DFT results

gaseous IrCp(C2H4)(CO), name: carbonyl(cyclopentadienyl)(ethylene)iridium | PBE0-D3(BJ)//ωB97X-D3(BJ) (remark: not checked against measurements) | vertical ionization energy 7.54 eV | adiabatic ionization energy 7.21 eV
gaseous tBuOH, name: tert-butanol | r²SCAN-D4//ωB97X-D3(BJ) (remark: this method's mean absolute error is over its lab check's limit) | vertical ionization energy 9.83 eV
gaseous Te(iPr)Cl, name: chloro(isopropyl)tellurium | r²SCAN-D4//ωB97X-D3(BJ) (remark: not checked against measurements) | vertical ionization energy 7.99 eV | adiabatic ionization energy 7.93 eV | vertical electron affinity 0.48 eV | adiabatic electron affinity 1.61 eV | anion vertical detachment energy 2.54 eV
gaseous ZnCl2(AsH3), name: (arsine)dichlorozinc | PBE0-D3(BJ)//ωB97X-D3(BJ) (remark: not checked against measurements) | vertical ionization energy 10.01 eV | vertical electron affinity 0.27 eV | adiabatic electron affinity 0.92 eV | anion vertical detachment energy 2.28 eV
gaseous Co(SiCl3)(CO)3, name: tricarbonyl(trichlorosilyl)cobalt | ωB97M-V//ωB97X-D3(BJ) (remark: not checked against measurements; the double hybrid and the other functionals disagree) | vertical ionization energy 8.15 eV | adiabatic ionization energy 7.28 eV | adiabatic electron affinity 2.84 eV | anion vertical detachment energy 3.54 eV
gaseous Mo(CO)2(NH3), name: amminedicarbonylmolybdenum | r²SCAN-D4//ωB97X-D3(BJ) (remark: not checked against measurements; a ground state's spin is unsure) | vertical ionization energy 6.62 eV | adiabatic ionization energy 6.47 eV | vertical electron affinity 0.73 eV | adiabatic electron affinity 0.81 eV
gaseous In(OH2), name: aquaindium | r²SCAN-D4//ωB97X-D3(BJ) (remark: not checked against measurements) | vertical ionization energy 5.19 eV | adiabatic ionization energy 5.15 eV | adiabatic electron affinity (the anion is in loosely held pieces) 0.64 eV | anion vertical detachment energy (the anion is in loosely held pieces) 0.77 eV
gaseous Y(SiH3)Cl2, name: dichloro(silyl)yttrium | B2GP-PLYP-D3(BJ)//ωB97X-D3(BJ) (remark: not checked against measurements) | vertical ionization energy 8.88 eV | adiabatic ionization energy 8.05 eV | vertical electron affinity 1.41 eV | adiabatic electron affinity 1.56 eV | anion vertical detachment energy 1.69 eV
gaseous AsH2, name: arsenic dihydride | r²SCAN-D4//ωB97X-D3(BJ) (remark: not checked against measurements) | vertical ionization energy 9.66 eV | vertical electron affinity 1.14 eV | adiabatic electron affinity 1.16 eV | anion vertical detachment energy 1.15 eV
gaseous SiCl2(NCMe), name: (acetonitrile)dichlorosilicon | CCSD(T)//ωB97X-D3(BJ) (remark: not checked against measurements) | vertical ionization energy 8.33 eV | adiabatic ionization energy 7.44 eV | adiabatic electron affinity (the anion is in loosely held pieces) 1.28 eV | anion vertical detachment energy (the anion is in loosely held pieces) 1.91 eV
gaseous HfHF, name: fluorohydridohafnium | ωB97M-V//ωB97X-D3(BJ) (remark: not checked against measurements; spin-contaminated) | vertical ionization energy 7.45 eV | adiabatic ionization energy 7.22 eV | vertical electron affinity 0.61 eV | adiabatic electron affinity 0.66 eV | anion vertical detachment energy 0.77 eV
gaseous GaMe2(SMe), name: (methanethiolato)dimethylgallium | PBE0-D3(BJ)//ωB97X-D3(BJ) (remark: not checked against measurements) | vertical ionization energy 8.73 eV | adiabatic ionization energy 8.25 eV | adiabatic electron affinity 0.15 eV | anion vertical detachment energy 1.07 eV
gaseous SrBr2, name: strontium dibromide | r²SCAN-D4//ωB97X-D3(BJ) (remark: not checked against measurements; an electronic state is unsure) | vertical ionization energy 9.08 eV
gaseous CuCl(PH3), name: chloro(phosphine)copper | CCSD(T)//ωB97X-D3(BJ) (remark: not checked against measurements) | vertical ionization energy 9.58 eV | adiabatic ionization energy 9.59 eV | adiabatic electron affinity 0.07 eV | anion vertical detachment energy 0.62 eV
gaseous InH3(OH2), name: aquatrihydridoindium | PBE0-D3(BJ)//ωB97X-D3(BJ) (remark: not checked against measurements) | vertical ionization energy 9.73 eV | adiabatic ionization energy (the cation is in loosely held pieces) 8.67 eV | adiabatic electron affinity (the anion is in loosely held pieces) 0.58 eV | anion vertical detachment energy (the anion is in loosely held pieces) 1.68 eV
gaseous TiF4(NHMe2), name: (dimethylamine)tetrafluorotitanium | B2GP-PLYP-D3(BJ)//ωB97X-D3(BJ) (remark: not checked against measurements) | vertical ionization energy 11.12 eV | adiabatic ionization energy (the cation is in loosely held pieces) 8.83 eV | vertical electron affinity 0.17 eV | adiabatic electron affinity 1.08 eV | anion vertical detachment energy 1.89 eV
gaseous Te(vinyl), name: vinyltellurium | r²SCAN-D4//ωB97X-D3(BJ) (remark: not checked against measurements) | vertical ionization energy 8.20 eV | adiabatic ionization energy 8.18 eV | vertical electron affinity 1.84 eV | adiabatic electron affinity 1.91 eV | anion vertical detachment energy 1.90 eV
gaseous MoBr2, name: molybdenum dibromide | ωB97M-V//ωB97X-D3(BJ) (remark: not checked against measurements) | vertical ionization energy 8.71 eV | adiabatic ionization energy 8.54 eV | vertical electron affinity 1.93 eV | adiabatic electron affinity 2.59 eV | anion vertical detachment energy 2.85 eV
gaseous Ni(CO)3(py), name: tricarbonyl(pyridine)nickel | r²SCAN-D4//ωB97X-D3(BJ) (remark: not checked against measurements; the double hybrid and the other functionals disagree) | vertical ionization energy 7.70 eV | adiabatic ionization energy 7.43 eV
gaseous BBr3(py), name: tribromo(pyridine)boron | B2GP-PLYP-D3(BJ)//ωB97X-D3(BJ) (remark: not checked against measurements) | vertical ionization energy 9.09 eV | adiabatic ionization energy 8.66 eV | vertical electron affinity 0.94 eV | adiabatic electron affinity 1.37 eV | anion vertical detachment energy 1.58 eV
gaseous NbCl5, name: niobium pentachloride | ωB97M-V//ωB97X-D3(BJ) (remark: not checked against measurements) | vertical ionization energy 11.31 eV | adiabatic ionization energy 10.20 eV | vertical electron affinity 3.06 eV | adiabatic electron affinity 3.42 eV | anion vertical detachment energy 3.63 eV
gaseous Co(CO)2(NO), name: dicarbonyl(nitrosyl)cobalt | PBE0-D3(BJ)//ωB97X-D3(BJ) (remark: not a one-electron transition, so may not be a spectrum's first strong band) | vertical ionization energy 8.01 eV
gaseous Bi(SH)2, name: bis(sulfanyl)bismuth | CCSD(T)//ωB97X-D3(BJ) (remark: not checked against measurements) | vertical ionization energy 7.57 eV | adiabatic ionization energy 7.28 eV | vertical electron affinity 1.66 eV | adiabatic electron affinity 2.02 eV | anion vertical detachment energy 2.11 eV
gaseous ZnO, name: zinc monoxide | r²SCAN-D4//ωB97X-D3(BJ) (remark: not checked against measurements; not a one-electron transition, so may not be a spectrum's first strong band; the neutral has a lower form) | vertical ionization energy 9.12 eV